First-principles data

WMoSSe3 (space group P3m1), neutral Mo-on-S antisite, 24-atom cell, from the pure elements by LDA (remark: doubtful: it includes the strain energy of another functional's geometry) → energy of formation 5.93 eV
ordered Hf0.75Zr0.25O2 (space group No. 25), nitrogen replacing oxygen (N_O) (site 2 of 6), on 1 of 16 sublattice sites by AM05 → total spin magnetic moment of the cell 1 Bohr magnetons, largest atomic spin magnetic moment 0.424 Bohr magnetons
Ge7C (010) surface (space group No. 8), slab thickness = 7.6 Å by PBEsol → surface formation energy 0.88 J/m^2
Al2BAs3 (space group No. 156) by r2SCAN → theoretical maximum gap around the Fermi energy 0.662 eV, theoretical electronic gap between occupied and empty levels 0.662 eV
ZnNiMn2 (space group No. 123) by SevenNet-0 (machine-learned potential) (remark: without LO-TO splitting) → maximum zone-center phonon frequency (no LO-TO splitting) 280 cm^-1
HgMgSeTe (space group R3m), (11-20) surface, 11.2 Å film by PBE+D3(BJ) (remark: doubtful: it includes the strain energy of another functional's geometry) → surface formation energy 0.45 J/m^2
Ni2Zn2SbAs (space group P4mm), neutral Sb vacancy, 24-atom cell, from the pure elements by PBEsol → energy of formation 1.70 eV
strontium dialuminate (space group No. 15), neutral interstitial oxygen (O_i), relative to the pure elements, supercell of 24 atoms by r2SCAN (remark: doubtful: it includes the strain energy of another functional's geometry) → energy of formation 1.17 eV
rhombohedral germanium telluride, at a (0001) biaxial strain of -1.6% by PBEsol → a 4.096 Å, c 10.58 Å; vs experimental value: unstrained GeTe (rhombohedral, R3m): a = 4.156, c = 10.663 Å (hexagonal axes)
In2Ga3Sb5 (space group Imm2), (100) surface, 4.4 Å film by r2SCAN → ionization potential (IP) 5.04 eV
monoclinic niobium ditelluride (010) surface, slab thickness = 7.2 Å by rev-vdW-DF2 → work function 5.04 eV
ordered Ga0.2Al0.8Sb (100) surface (space group No. 44), slab thickness = 4.4 Å by PBEsol → ionization potential (IP) 5.09 eV